DFT results

- GaAlB<sub>2</sub>N<sub>4</sub> (Pm, #6), biaxial ε<sub>∥</sub> = -3%, (010) plane: DFT-r2SCAN total energy per atom referenced to zero strain 33.83 meV per atom, average in-plane stress (tensile positive) -22.13 GPa
- Ta<sub>2</sub>Nb<sub>2</sub>AsN<sub>3</sub> (Pmm2, #25), biaxial ε<sub>∥</sub> = +1.6%, (001) plane: MACE-MPA-0 (machine-learned potential) (remark: doubtful: it relaxed to a cell whose proportions differ from the given one's by over 8%) total energy per atom referenced to zero strain 7.260 meV per atom, average in-plane stress (tensile positive) 5.587 GPa
- SnB<sub>2</sub>TiS<sub>6</sub> (R-3, #148), +1% biaxial strain in (0001), no Poisson relaxation: TM total energy per atom referenced to zero strain 1.851 meV per atom, average in-plane stress (tensile positive) 1.613 GPa
- Ag2CdSiSSe3 (Cm), +2% biaxial strain in the (001) plane: SevenNet-0 (machine-learned potential) total energy per atom referenced to zero strain 2.272 meV per atom, average in-plane stress (tensile positive) 0.724 GPa
- Ge<sub>4</sub>Si<sub>3</sub>C (Pm, #6), biaxial ε<sub>∥</sub> = -1.2%, (100) plane: PET-OMat-S (machine-learned potential) total energy per atom referenced to zero strain 3.211 meV per atom, average in-plane stress (tensile positive) -2.225 GPa
- 2H-WS2 (P63/mmc), +2.25% uniaxial strain along [11-20]: r²SCAN+D3(BJ) total energy per atom referenced to zero strain 6.367 meV per atom, uniaxial stress (+ tensile, − compressive) 5.008 GPa
- V<sub>2</sub>Mn<sub>3</sub>Al (Cmmm, #65), ε = +1.6% along [100], all other strain components zero: PET-OMat-S (machine-learned potential) total energy per atom referenced to zero strain 2.551 meV per atom, uniaxial stress (+ tensile, − compressive) 4.133 GPa
- ScGaAlN<sub>3</sub> (P3m1, #156), uniaxial strain ε = +1% along [1-100]: DFT-PBEsol total energy per atom referenced to zero strain 1.063 meV per atom, uniaxial stress (+ tensile, − compressive) 3.618 GPa
- rhombohedral InGaAl2N4 (No. 166), biaxial ε∥ = +2%, (0001) plane: PET-OMat-S (machine-learned potential) total energy per atom referenced to zero strain 12.84 meV per atom, average in-plane stress (tensile positive) 9.981 GPa
- IrRhPt<sub>10</sub> (C2/m, #12), +4.5% biaxial strain in (001), no Poisson relaxation: PET-MAD-S 1.6 (machine-learned potential) total energy per atom referenced to zero strain 82.32 meV per atom, average in-plane stress (tensile positive) 17.64 GPa
- GeTe2 (Fdd2), +3% biaxial strain in the (001) plane: DFT-PBEsol total energy per atom referenced to zero strain 6.262 meV per atom, average in-plane stress (tensile positive) 0.901 GPa
- Si4C3Ge (P-43m), +1.5% biaxial strain in the (001) plane: DFT-r2SCAN total energy per atom referenced to zero strain 5.618 meV per atom, average in-plane stress (tensile positive) 4.663 GPa